Calculated properties

We ran DFT-HSE06 on Cu2HgSnS2Se2 in Fmm2, #42 and found that its energy of formation is -0.40 eV/atom.
We ran DFT-r2SCAN on HfCoNiSi3 in R3m, #160 (-0.5% (0001) biaxial strain) (remark: without LO-TO splitting) and found that its top optical phonon is 353 cm-1.
We ran DFT-HSE06 on PrAuGe in P6_3mc, #186 and found that its net moment is 0.67 μB/atom.
When LuTaSe4 in C2/c, #15 is calculated with N12, the energy of formation is -0.93 eV/atom.
We ran DFT-PBEsol on TiPtSi in F-43m (+0.5% biaxial strain in the (001) plane) and found that its volume is 16.7 Å³/atom.
We ran SCAN on CsRbGeBrCl3 in Imm2, #44 (remark: doubtful: it includes the strain energy of another functional's geometry) and found that its energy of mixing from CsRbGeBr4 and CsRbGeCl4 in the I4mm structure is 14.62 meV/atom.
We ran HSE12s+SOC on Sr2Au3Ga in Pmm2, #25 and found that its calculated band gap is 0.00 eV.
We ran DFT (LDA) on NbRhCu4 in F-43m (at 9 GPa) and found that its volume is 11.7 Å³/atom.
We ran DFT-HSE06 on ZrNiSi2 in P4mm and found that its density of states within about 0.4 eV of the Fermi level is 0.271 states/eV per atom and its highest zone-centre vibration of the computed cell is 355.0 cm⁻¹.
When NaS in P-1 (on the lattice of NaSe) is calculated with GLLB-SC, the calculated band gap is 3.66 eV.
When Rh2CuAl5 in Pm, #6 is calculated with BEEF-vdW, the density of states within about 0.2 eV of the Fermi level is 0.286 states/eV per atom.
We ran EV93 on Sr2HfZr2O8 in C2/m and found that its hole mass (harmonic mean over directions) is 2.460 m_e.